We ran LAK on r2SCAN geometries on an H atom (neighbours Zn at 1.76 Å (which has 3 O), In at 1.84 Å (4 O); nearest O at 2.79 and 2.80 Å) at an O vacancy holding one H (charge +1; as H on metal; the missing O was bonded to 2 In and 2 Zn; nearest metals Zn at 1.8 Å, In at 2.0 Å, In at 2.5 Å, Zn at 2.7 Å and In at 3.5 Å) in amorphous In-Ga-Zn-O (In:Ga:Zn = 2:1:3) (remark: such values missed their lab check, which had only other elements; a learned potential made the glass) and found that its NQCC C_Q for ²H is 0.076 MHz and its η (EFG) is 0.01.
We ran LAK on r2SCAN geometries on an H atom (of a hydroxyl; nearest O at 0.976 and 1.90 Å; its O has In at 2.19 Å (which has 6 O), In at 2.32 Å (6 O), In at 2.43 Å (7 O)) at interstitial H (charge +1; as a hydroxyl; nearest metals In at 2.4 Å, In at 2.7 Å, In at 2.7 Å, In at 2.8 Å and In at 2.8 Å) in In2O3 (amorphous) (remark: such values missed their lab check, which had only other elements; a learned potential made the glass) and found that its NQCC C_Q for ²H is 0.259 MHz and its η (EFG) is 0.03.
We ran HSE06 on r2SCAN geometries on an H atom (neighbours Ga at 1.74 Å (which has 4 O), Ga at 1.74 Å (4 O); nearest O at 2.39 and 2.39 Å) at an O vacancy holding two H (charge 0; as two H on metals; the missing O was bonded to 3 Ga; nearest metals Ga at 1.7 Å, Ga at 1.9 Å, Ga at 2.1 Å, Zn at 2.9 Å and Ga at 3.0 Å) in amorphous Ga-Zn oxide (Ga:Zn = 5:1) (remark: such values missed their lab check, which had only other elements; a learned potential made the glass) and found that its NQCC C_Q for ²H is 0.078 MHz and its η (EFG) is 0.07.
When an H atom (neighbours Zn at 1.65 Å (which has 3 O), Ga at 1.73 Å (4 O); nearest O at 2.43 and 2.55 Å) at interstitial H (charge -1; as H on metal; nearest metals Zn at 1.6 Å, Ga at 1.7 Å, Ga at 3.5 Å, In at 3.5 Å and In at 3.6 Å) in amorphous In-Ga-Zn-O (In:Ga:Zn = 1:1:2) is calculated with LAK on r2SCAN geometries (remark: such values missed their lab check, which had only other elements; a learned potential made the glass; usually not the lowest form at this charge), the NQCC C_Q for ²H is 0.087 MHz and the η (EFG) is 0.12.
We ran LAK on r2SCAN geometries on an H atom (neighbours Zn at 1.66 Å (which has 3 O), In at 1.85 Å (5 O); nearest O at 2.36 and 2.42 Å) at an O vacancy with one H 4.4 Å away (charge -1; as H on metal; the missing O was bonded to 2 In and 2 Zn; the metals nearest to the vacant site are In at 1.8 Å, In at 2.0 Å, Zn at 2.2 Å, Zn at 3.2 Å and In at 3.5 Å) in amorphous oxide of In and Zn in the atomic ratio 2:1 (remark: such values missed their lab check, which had only other elements; a learned potential made the glass; the structure isn't a minimum in HSE06; it may ionize in a larger cell; metals trap two of the electrons, and in HSE06 such forms are almost never as stable as charge +1) and found that its NQCC C_Q for ²H is 0.052 MHz and its η (EFG) is 0.89.
When an H atom (neighbours Zn at 1.64 Å (which has 3 O), Zn at 1.79 Å (3 O); nearest O at 2.49 and 2.67 Å) at an O vacancy holding one H (charge +1; as H on metal; the missing O was bonded to 5 Zn; nearest metals Zn at 1.9 Å, Zn at 2.3 Å, Zn at 2.3 Å, Zn at 2.4 Å and Zn at 2.7 Å) in amorphous oxide of Ga and Zn in the atomic ratio 1:5 is calculated with r²SCAN (remark: such values missed their lab check, which had only other elements; a learned potential made the glass), the NQCC C_Q for ²H is 0.051 MHz and the η (EFG) is 0.53.
We ran r²SCAN on an H atom (neighbours In at 1.85 Å (which has 5 O), In at 1.94 Å (6 O); nearest O at 2.44 and 2.57 Å) at interstitial H (charge -1; as H on metal; nearest metals In at 1.9 Å, In at 1.9 Å, Ga at 2.6 Å, In at 3.2 Å and Ga at 3.3 Å) in amorphous In-Ga oxide (In:Ga = 2:1) (remark: such values missed their lab check, which had only other elements; a learned potential made the glass; usually not the lowest form at this charge; includes a lasting rearrangement of the glass) and found that its NQCC C_Q for ²H is 0.074 MHz and its η (EFG) is 0.07.
We ran LAK on r2SCAN geometries on an H atom (of a hydroxyl; nearest O at 0.983 and 1.86 Å; its O has Ga at 1.97 Å (which has 4 O), Ga at 1.97 Å (5 O)) at interstitial H (charge +1; as a hydroxyl; nearest metals Ga at 2.4 Å, Ga at 2.4 Å, Ga at 2.7 Å, In at 3.1 Å and Ga at 3.1 Å) in amorphous In-Ga-Zn-O (In:Ga:Zn = 1:4:1) (remark: such values missed their lab check, which had only other elements; a learned potential made the glass) and found that its NQCC C_Q for ²H is 0.236 MHz and its η (EFG) is 0.15.
When an H atom (neighbours In at 1.82 Å (which has 4 O), Zn at 2.17 Å (4 O), In at 2.42 Å (5 O); nearest O at 2.40 and 2.55 Å) at an O vacancy with one H 2.4 Å away (charge -1; as H on metal; the missing O was bonded to 1 In and 2 Zn; the metals nearest to the vacant site are Zn at 1.5 Å, Zn at 1.6 Å, In at 2.4 Å, Zn at 2.8 Å and Zn at 2.9 Å) in amorphous In-Ga-Zn-O (In:Ga:Zn = 5:1:6) is calculated with r²SCAN (remark: such values missed their lab check, which had only other elements; a learned potential made the glass; it may ionize in a larger cell; metals trap two of the electrons, and in HSE06 such forms are almost never as stable as charge +1), the NQCC C_Q for ²H is 0.039 MHz and the η (EFG) is 0.04.
We ran r²SCAN on an H atom (of a hydroxyl; nearest O at 1.020 and 1.54 Å; its O has In at 2.14 Å (which has 5 O), In at 2.19 Å (5 O), In at 2.34 Å (5 O)) at interstitial H (charge -1; as a hydroxyl; nearest metals Ga at 2.5 Å, In at 2.5 Å, In at 2.7 Å, In at 2.7 Å and In at 2.8 Å) in amorphous oxide of In and Ga in the atomic ratio 1:1 (remark: such values missed their lab check, which had only other elements; a learned potential made the glass; it may ionize in a larger cell; metals trap two of the electrons, and in HSE06 such forms are almost never as stable as charge +1; includes a lasting rearrangement of the glass) and found that its NQCC C_Q for ²H is 0.146 MHz and its η (EFG) is 0.05.
When an H atom (neighbours In at 1.76 Å (which has 4 O), In at 2.23 Å (5 O); nearest O at 2.57 and 2.59 Å) at interstitial H (charge -1; as H on metal; nearest metals In at 1.8 Å, In at 2.2 Å, Ga at 3.0 Å, Zn at 3.6 Å and In at 3.7 Å) in amorphous In-Ga-Zn oxide (In:Ga:Zn = 3:2:1) is calculated with HSE06 on r2SCAN geometries (remark: such values missed their lab check, which had only other elements; a learned potential made the glass; usually not the lowest form at this charge; includes a lasting rearrangement of the glass), the NQCC C_Q for ²H is 0.069 MHz and the η (EFG) is 0.09.
We ran LAK on r2SCAN geometries on an H atom (neighbours Zn at 1.54 Å (which has 3 O); nearest O at 2.96 and 2.96 Å) at an O vacancy with one H 2.2 Å away (charge -1; as H on metal; the missing O was bonded to 1 In and 3 Zn; the metals nearest to the vacant site are Zn at 1.5 Å, In at 1.9 Å, Zn at 2.4 Å, Zn at 2.5 Å and Zn at 3.7 Å) in amorphous In-Ga-Zn-O (In:Ga:Zn = 2:1:2) (remark: such values missed their lab check, which had only other elements; a learned potential made the glass; metals trap two of the electrons, and in HSE06 such forms are almost never as stable as charge +1) and found that its NQCC C_Q for ²H is 0.072 MHz and its η (EFG) is 0.01.
We ran r²SCAN on an H atom (neighbours Ga at 1.63 Å (which has 3 O), In at 2.33 Å (5 O); nearest O at 2.79 and 2.96 Å) at an O vacancy holding one H (charge +1; as H on metal; the missing O was bonded to 2 In and 1 Ga; nearest metals Ga at 2.0 Å, In at 2.3 Å, In at 2.7 Å, Zn at 3.7 Å and Ga at 3.8 Å) in amorphous In-Ga-Zn-O (In:Ga:Zn = 10:1:1) (remark: such values missed their lab check, which had only other elements; a learned potential made the glass) and found that its NQCC C_Q for ²H is 0.060 MHz and its η (EFG) is 0.17.
We ran r²SCAN on an H atom (neighbours Zn at 1.61 Å (which has 3 O), Zn at 1.62 Å (3 O); nearest O at 2.69 and 2.83 Å) at interstitial H (charge -1; as H on metal; nearest metals Zn at 1.6 Å, Zn at 1.6 Å, Ga at 3.0 Å, Zn at 3.5 Å and Zn at 3.6 Å) in amorphous oxide of Ga and Zn in the atomic ratio 1:2 (remark: such values missed their lab check, which had only other elements; a learned potential made the glass; usually not the lowest form at this charge; includes a lasting rearrangement of the glass) and found that its NQCC C_Q for ²H is 0.083 MHz and its η (EFG) is 0.33.
We ran LAK on r2SCAN geometries on an H atom (neighbours Ga at 1.66 Å (which has 3 O), In at 1.95 Å (4 O); nearest O at 2.70 and 2.77 Å) at an O vacancy holding one H (charge +1; as H on metal; the missing O was bonded to 1 In and 2 Ga; nearest metals Ga at 1.7 Å, In at 2.2 Å, Ga at 2.4 Å, In at 3.2 Å and Ga at 3.6 Å) in amorphous In-Ga oxide (In:Ga = 1:2) (remark: such values missed their lab check, which had only other elements; a learned potential made the glass) and found that its NQCC C_Q for ²H is 0.072 MHz and its η (EFG) is 0.25.
We ran r²SCAN on an H atom (of a hydroxyl; nearest O at 0.984 and 1.75 Å; its O has Zn at 1.92 Å (which has 4 O), In at 2.14 Å (4 O)) at interstitial H (charge -1; as a hydroxyl; nearest metals Zn at 2.4 Å, Zn at 2.4 Å, In at 2.6 Å, In at 2.7 Å and Zn at 2.7 Å) in amorphous oxide of In and Zn in the atomic ratio 1:2 (remark: such values missed their lab check, which had only other elements; a learned potential made the glass; it may ionize in a larger cell; metals trap two of the electrons, and in HSE06 such forms are almost never as stable as charge +1; includes a lasting rearrangement of the glass) and found that its NQCC C_Q for ²H is 0.230 MHz and its η (EFG) is 0.07.
We ran r²SCAN on an H atom (of a hydroxyl; nearest O at 0.992 and 1.77 Å; its O has Ga at 1.91 Å (which has 4 O), Ga at 1.95 Å (5 O)) at interstitial H (charge +1; as a hydroxyl; nearest metals Ga at 2.3 Å, Ga at 2.5 Å, Ga at 2.6 Å, Ga at 2.7 Å and Ga at 2.9 Å) in amorphous oxide of In and Ga in the atomic ratio 1:5 (remark: such values missed their lab check, which had only other elements; a learned potential made the glass) and found that its NQCC C_Q for ²H is 0.213 MHz and its η (EFG) is 0.08.